DFT results

Hg3(HF2)F (C2/m) by hybrid DFT (HSE06) -> calculated smallest direct band-gap energy E_g,dir 2.55 eV
LiCuAl2 (Cmcm), no spin by DFT (r2SCAN) -> ΔE_f -0.2 eV/atom